First-principles data

At the optB88-vdW//rev-vdW-DF2 level, the reaction H2O* + I* → HI* + OH* on Al/Ir-terminated IrAl(110) (remark: not checked against measurements) shows a reaction energy relative to isolated adsorbed species, without coadsorbate interactions of 1.14 eV.